Computed values

formula & space group & system & functional & remark & result \\
\hline
tolbachite (CuCl2) & C2/m & sheet, 1 layer & rev-vdW-DF2 & - & electron affinity χ 6.6 eV \\
Sc$_{2}$SiO$_{5}$ & I4$_{1}$/amd, #141 & V$_{\mathrm{Sc}}^{0}$ center, 32-atom cell, from the pure elements & BEEF-vdW & doubtful: it includes the strain energy of another functional's geometry & formation energy 12.6 eV \\
Y3AsTe2 & P-3m1 & La substituting for Y (next to 3 As and 3 Te), 1 in 12 & r2SCAN & - & average DOS within approximately ±0.4 eV of the Fermi level 0.480 states/eV per atom \\
CuBi$_{2}$O$_{4}$ & P4/ncc, #130 & Mo$_{\mathrm{Bi}}$ center, 1 in 8 & r2SCAN & not the ground state; doubtful & substitution energy -0.1 eV \\
GaAl$_{3}$As$_{3}$Bi & R3m, #160 & - & HSE06 & - & theoretical electronic band gap 0.9 eV \\
KRbLi2Te2 & P4mm & - & r2SCAN & doubtful & hole conductivity effective mass (directional harmonic mean) 0.866 m0 \\
Mo$_{2}$W$_{2}$Ta & R$\bar{3}$m, #166 & (0001)-oriented surface, 13.7 Å film & HSE06 & - & theoretical electronic band gap 0.0 eV \\
Mg$_{6}$S$_{4}$TeSe & P1, #1 & - & PET-MAD-S 1.6 (machine-learned potential) & - & G$_{H}$ 19.17 GPa; E$_{Hill}$ 51.16 GPa; ω$_{max}$(Γ) of the simulation cell 352.9 cm-1; enthalpy of mixing ΔH$_{mix}$ from the Cm end members Mg$_{3}$S$_{2}$Se and Mg$_{3}$S$_{2}$Te 0.599 meV per atom; Poisson's ratio ν$_{H}$ in the Hill approximation 0.334; longitudinal sound speed in the polycrystalline material 5.371 km s⁻¹ \\
Cu$_{2}$CsCl$_{2}$I & P2$_{1}$/m, #11 & (1 0 0)-oriented surface, 21.2 Å film & HSE06 & - & E$_{surf}$ 0.1 J m-2 \\
ordered Hf$_{1.5}$Zr$_{0.5}$NbVN$_{4}$ & P1, #1 & - & PBEsol & - & volume 11 Å3/atom \\
Hf2RhAl3 & R-3m & Au substituting for Rh, 1 in 4 & PBEsol & - & average DOS within approximately ±0.4 eV of the Fermi level 0.743 states/eV per atom \\
Ga$_{2}$Ag$_{2}$Mg$_{2}$Se$_{5}$I & Cc, #9 & far pair & LDA & doubtful: it includes the strain energy of another functional's geometry & E$_{int}$ of the pair (< 0 for attraction) 0.121 eV \\
Sn$_{3}$TaS$_{8}$ & P2/m, #10 & Se$_{\mathrm{S}}$ center (site 1 of 4), 1 in 16 & HSE06+D3(BJ) & - & substitution energy 0.3 eV \\
VMoS$_{3}$Se & Pm, #6 & sheet, 1 layer & rVV10 & - & average DOS within approximately ±0.2 eV of the Fermi level 0.655 states/eV per atom \\
Ga5P4Sb & R3m & - & HSEsol & - & theoretical max. energy gap near E$_{F}$ 0.570 eV; theoretical gap between the highest occupied and lowest unoccupied levels 0.570 eV \\
Al$_{6}$C$_{3}$N$_{2}$ & R$\bar{3}$m, #166 & Re$_{\mathrm{Al}}$ center (next to 1 N), 1 in 24 & PBEsol & doubtful: the moment doesn't fit the electron count, so bands are partly filled on this k-mesh & net spin magnetisation per cell 0.621 Bohr magnetons; max. atomic spin moment m$_{s}$ 0.073 Bohr magnetons \\
Rh$_{3}$W & Pmmn, #59 & (1 0 0)-oriented surface, 6.5 Å film & r2SCAN & - & workfunction 5.1 eV \\
Co2PtNi2 & I4/mmm & (110) surface, 5.5 Å film & PBEsol+DMFT & - & maximum PM-phase persistent d-shell moment 1.634 Bohr magnetons; largest unscreened (instantaneous) d-shell local moment 1.889 Bohr magnetons; m*/m$_{band}$ 4.220 \\
Ga$_{6}$PSb$_{5}$ & Pm, #6 & V$_{\mathrm{Sb}}^{0}$ center (site 2 of 5), 24-atom cell & r²SCAN+D3(BJ)-ATM & - & average DOS within approximately ±0.4 eV of the Fermi level 0.114 states/eV per atom \\
ordered PbSe$_{0.8}$Te$_{0.2}$ & I4/mmm, #139 & (1 1 0)-oriented surface, 12.4 Å film & r2SCAN & - & E$_{vac}$ − E$_{VBM}$ 4.5 eV \\
Pd$_{3}$RhCa$_{2}$Ge$_{4}$ & P$\bar{4}$m2, #115 & - & HSE06 & - & average DOS within approximately ±0.4 eV of the Fermi level 0.351 states/eV per atom \\
GaNi$_{2}$Hf$_{2}$ & P4/mbm, #127 & - & SevenNet-0 (machine-learned potential) & - & bulk modulus K 155 GPa \\
ZrAgAl & P-6m2 & (11-20) surface, 11.2 Å film & PBEsol & - & average DOS within approximately ±0.2 eV of the Fermi level 0.892 states/eV per atom \\
Sn$_{4}$Ir$_{4}$Ca$_{3}$ & I$\bar{4}$3m, #217 & (1 0 0)-oriented surface, 8.0 Å film & SG4 & doubtful: it includes the strain energy of another functional's geometry & E$_{surf}$ 1.5 J m-2 \\